DFT results

Task: estimate the r²SCAN result for CaLaPd₄Ge₂ in P6̄m2.
Answer: plasma energy 5.48 eV, root mean square (RMS) electron velocity on the Fermi surface 6.61 ×10⁵ m/s, ρλ 11.8 ×10⁻¹⁶ Ω m², ωp,min 2.35 eV, highest plasma frequency ωp in any direction 6.51 eV and ρλ product along the best axis 8.65 ×10⁻¹⁶ Ω m²

Task: estimate the r²SCAN result for YPt4Ge12 in Im-3.
Answer: intensity reflection coefficient at 450 nm 56 %, intensity reflection coefficient at 550 nm 48 %, intensity reflection coefficient at 633 nm 48 % and intensity reflection coefficient at 650 nm 49 %

Q: What does HSE give for In₃SeS₃ in I4̄3m?
A: The calculated bandgap energy is 0.00 eV.

Task: estimate the r2SCAN+U result for Ba₃GaPu₂O₉ in P3.
Answer: absolute difference between majority- and minority-spin VBM energies 0.92 eV and width of the fully spin-polarized energy window above the CBM 0.48 eV

Q: What does r²SCAN give for YbIn in Pm3̄m?
A: The occupation n_5d per Yb atom is 1.8, the centroid of the occupied Yb 5d PDOS (EF = 0) is -2.87 eV, the occupation n_4f per Yb atom is 13.8, the centroid of the occupied Yb 4f PDOS (EF = 0) is -0.34 eV, the occupation n_5s per In atom is 1.0 and the centroid of the occupied In 5s PDOS (EF = 0) is -5.63 eV.

Q: What does r2SCAN+rVV10 shifted to the HSE06 gap give for Fr₂VSe₂S in C2/m?
A: The refractive index extrapolated to infinite wavelength is 2.13, the ε∞ is 4.55, the n at 589 nm is 2.31, the double refraction at long wavelengths is 0.291, the birefringence at a wavelength of 589 nm is 0.456 and the absorption threshold for vertical transitions at α = 1 μm⁻¹ is 2.20 eV.

Task: estimate the r²SCAN result for Y3MgO in Pm-3m.
Answer: DOS at EF 0.45 per eV per atom

Task: estimate the r2SCAN+rVV10 result for C6H8N2O2S2 in P21/c.
Answer: energy above the ground-state hull 275 meV per atom, cohesive energy of the solid 4.50 eV per atom and density ρ 1.72 g/cm^3

Q: What does r2SCAN+U+rVV10 give for K₂HgMnCl₆ in P1̄?
A: The enthalpy of formation is -1.62 eV per atom.

Q: What does r²SCAN give for Ba₂Cu₃Zn in Fmmm?
A: The dNN(Cu–Cu) is 2.51 Å, the distance between the nearest copper and zinc atoms is 2.56 Å and the distance between the nearest barium and copper atoms is 3.37 Å.

Q: What does r²SCAN give for ordered Hf₀.₂₅Ti₀.₇₅ in Pmmn?
A: The plasma energy is 3.46 eV, the root mean square (RMS) electron velocity on the Fermi surface is 3.25 ×10⁵ m/s, the ρλ is 14.2 ×10⁻¹⁶ Ω m², the ωp,min is 3.36 eV, the highest plasma frequency ωp in any direction is 3.54 eV and the ρλ product along the best axis is 12.4 ×10⁻¹⁶ Ω m².

Task: estimate the r²SCAN result for ScRhIn₄Ga in P4/mmm.
Answer: bare Drude plasma energy 4.94 eV, smallest principal value of unscreened ħω_p 4.20 eV, lowest-energy plasmon 12.71 eV, plasmonic quality factor −ε1/ε2 at 633 nm 0.20, solar absorptivity of the opaque material 39 % and fraction of daylight transmitted by a 10-nm-thick film 20 %

Task: estimate the r2SCAN+rVV10 result for Th₆RuTe₂ in P6̄2m.
Answer: Fermi-level DOS including spin-orbit effects 0.98 per eV per atom

Q: What does HSE give for CaInPuBr₆ in P3̄1c?
A: The calculated bandgap energy is 2.63 eV.

Task: estimate the r²SCAN result for Rb₃GdSb₂O₆ in P3̄m1.
Answer: distance between the nearest antimony and oxygen atoms 1.94 Å, distance between the nearest gadolinium and oxygen atoms 2.31 Å and distance between the nearest rubidium and oxygen atoms 3.01 Å

Q: What does r²SCAN give for Ba₆IrCu in R3̄?
A: The Ba 5d partial density of states at the Fermi level per eV per Ba atom is 0.75, the Ir 5d partial density of states at the Fermi level per eV per Ir atom is 0.12 and the Cu 3d partial density of states at the Fermi level per eV per Cu atom is 0.027.

Q: What does r2SCAN+rVV10 give for La₆SnBi₂Te₃ in C2/m?
A: The occupation n_5d per La atom is 2.0, the occupation n_4f per La atom is 0.2, the centroid of the occupied La 4f PDOS (EF = 0) is -1.88 eV, the occupation n_5s per Sn atom is 1.3, the centroid of the occupied Sn 5s PDOS (EF = 0) is -6.87 eV and the occupation n_5p per Sn atom is 3.0.

Task: estimate the r²SCAN result for La2PtCu3 in Pmm2.
Answer: DOS at EF 0.72 per eV per atom

Q: What does r²SCAN give for Ca2MgUS6 in P21/c?
A: The enthalpy of formation is -1.81 eV per atom.

Task: estimate the r²SCAN result for KGaOS in Pmc21.
Answer: enthalpy of formation -1.59 eV per atom

Q: What does r2SCAN+U shifted to the HSE06 gap give for Ce₂SF₄ in R3̄m?
A: The n(E ⊥ c) at 589 nm is 1.90 and the c-axis refractive index at 589 nm is 1.89.

Q: What does r²SCAN give for LaHfAu₂Ga₂ in P6̄m2?
A: The mean imaginary part of the interband dielectric function from 800 to 2500 nm is 25.

Task: estimate the r²SCAN result for Cs₂PdAuO₄ in Amm2.
Answer: magnetic moment at the Pd site 0.33 μ_B and magnetic moment at the Au site 0.06 μ_B

Q: What does r2SCAN shifted to the HSE06 gap give for CsRb₂BO₃ in Pmmn?
A: The refractive index extrapolated to infinite wavelength is 1.65, the ε∞ is 2.74, the n at 589 nm is 1.68, the double refraction at long wavelengths is 0.051, the birefringence at a wavelength of 589 nm is 0.058 and the Abbe number Vd is 42.

Task: estimate the r²SCAN result for AgIn(SO₄)₂ in C2/m.
Answer: C46 4.7 GPa

Q: What does r²SCAN give for ordered Hf₀.₇₅Zr₀.₂₅Al₂ in R3m?
A: The cell volume per atom is 17.2 Å³ per atom.

Q: What does r2SCAN+U give for Ag₃Ni₂F₇ in I4/mmm?
A: The effective mass of holes in the a–b plane is 9.8 m0.

Task: estimate the r²SCAN result for the 99Ru Mössbauer spectrum of ScRuRhAl in Pmmm.
Answer: Ru isomer shift relative to Ru metal -0.36 mm/s, e²qQ for Ru 0.47 mm/s, electric field gradient Vzz at Ru 6.02 ×10²¹ V/m² and (Vxx − Vyy)/Vzz at the Ru site 0.06

Task: estimate the r2SCAN+U result for AuV2O6 in P-1.
Answer: electron effective mass m* 2.90 m0

Task: estimate the r2SCAN+U result for Ca₂Mo₃O₈ in P6₃mc.
Answer: highest spin moment in any atom-centred sphere 1.12 μ_B and energy difference E_non-AM − EAM between the most stable non-altermagnetic and altermagnetic orders -1.9 meV per magnetic atom

Q: What does r²SCAN give for ZrPd₇ in I4/mmm?
A: The lightness (L*) is 84, the a* value is -3, the yellowness (b*) is 7 and the CIELAB chroma C* is 7.

Q: What does r2SCAN+rVV10 give for In₃Se₂ in Fdd2?
A: The real part of the dielectric function at 633 nm is 4.5 and the imaginary dielectric function ε2(633 nm) is 27.